DFT results

| Formula | Space group | System | Functional | Remark | Result | experiment |
|---|---|---|---|---|---|---|
| Ca2 Se4 Sr1 Y1 | P2/m | point defect Ca_Se^0 (next to 3 Ca, 2 Sr and 1 Y), supercell of 32 atoms | AM05 | - | density of states within about 0.4 eV of the Fermi level 0.417 states/eV per atom | - |
| tetradymite-type Bi2Te2Se | - | point defect Si_Bi, 1 of 14 replaced | HSE06+D3(BJ) | doubtful | theoretical widest gap near the Fermi level 0.710 eV | Bi2Te2Se (R-3m): band gap = 0.3 eV (n-type) |
| N1 Zr4 (110) surface | Cmce | 8.4 Å thick | HSE06 | - | density of states within about 0.2 eV of the Fermi level 0.728 states/eV per atom | - |
| Al1 O4 V1 Zn1 | Imma | point defect Mn_V, 1 of 4 replaced | r2SCAN+rVV10 | - | density of states within about 0.4 eV of the Fermi level 0.169 states/eV per atom; spin polarisation near the Fermi level 99.99 %; net spin moment of the cell 10 μB; largest spin moment on one atom 3.490 μB | - |
| NbCo2Ga | Fm-3m | - | HSE06 | - | theoretical band gap 0.00 eV | - |
| CsRbNa2S2 | P4mm | - | LC-ωPBE | - | theoretical band gap 8.27 eV | - |
| C1 N4 Si2 | Aea2 | point defect Ni_Si, 25% Ni substitution | r2SCAN | - | theoretical widest gap near the Fermi level 3.285 eV; theoretical gap between filled and empty levels 0.000 eV | - |
| Cr3 Fe1 Mo2 | R-3m | point defect W_Mo, 1 of 8 replaced | r2SCAN | - | substitution energy -0.08 eV | - |
| Br2 F1 Y1 | - | point defect I_Br in a sheet, 1 of 18 replaced | HSE06 | - | ionization energy 7.82 eV | - |
| C4 Nb1 Ti2 W1 | R-3m | point defect W_Nb^0, supercell of 32 atoms | r2SCAN | - | mean outward shift of the defect site's first shell of neighbours -0.027 Å; largest shift of a host atom 0.027 Å | - |
| Al2 Ge2 O8 Sr1 | P-3 | - | r2SCAN+rVV10 | - | theoretical widest gap near the Fermi level 4.471 eV; theoretical gap between filled and empty levels 4.471 eV | - |
| Mg2VO4 | Fd-3m | Cl substituting for O, 12.5% Cl | BEEF-vdW | - | density of states within about 0.4 eV of the Fermi level 0.353 states/eV per atom; spin polarisation near the Fermi level 100 %; net spin moment of the cell 3 μB; largest spin moment on one atom 1.629 μB | - |
| Al4 As1 P2 Sb1 (11-20) surface | P3m1 | 4.0 Å thick | HSE06 | - | ionization energy 6.06 eV | - |
| Co2 Ga5 Hf1 (100) surface | I4/mmm | 7.8 Å thick | r2SCAN | - | surface energy 1.64 J/m2 | - |
| Al1 Cu2 Ta1 | P4/mmm | - | PBEsol | - | theoretical band gap 0.00 eV | - |
| delafossite CuAlO2 | R-3m | point defect Ga_Al, 1 of 7 replaced | r2SCAN | - | lattice constant a 2.863 Å; lattice constant c 16.97 Å; mean distance from the doped site to its 6 nearest neighbours 1.970 Å; change in volume per atom 1.437 % | - |
| Al3 Ir2 | P-3m1 | point defect Ir_i^0, supercell of 45 atoms | vdW-DF-cx | - | density of states within about 0.4 eV of the Fermi level 0.439 states/eV per atom | - |
| Mn1 Se1 | P4/nmm | point defect Bi_Se, 1 of 16 replaced | r2SCAN+rVV10 | doubtful | net spin moment of the cell 0.143 μB; largest spin moment on one atom 4.217 μB | - |
| Co3 Si1 (001) surface | Cmcm | 10.9 Å thick | BLYP | doubtful: it includes the strain energy of another functional's geometry | surface energy 1.85 J/m2 | - |
| Ca2 Mg1 S3 | Immm | - | DSH | - | onset of strong absorption (10 per μm) 5.393 eV; reflectance at 589 nm 13.34 %; refractive index at 589 nm 2.151; extinction coefficient at 589 nm 0.000; refractive index at 193 nm 2.832; extinction coefficient at 193 nm 1.257 | - |
| Ag1 Al2 Au2 Mg1 | P-3m1 | - | PET-OMat-S (machine-learned potential) | - | formation energy -0.40 eV/atom | - |
| Al5 Co2 | P63/mmc | - | PBEsol | - | density of states within about 0.4 eV of the Fermi level 0.282 states/eV per atom | - |
| Bi3 S3 Se1 | P21/m | - | r2SCAN | - | density of states within about 0.4 eV of the Fermi level 0.257 states/eV per atom | - |
| MgLa4Cu | P4/mmm | - | PET-OMAD-S (machine-learned potential) | doubtful: it relaxed to a cell whose proportions differ from the given one's by over 8% | volume 28.9 Å³/atom | - |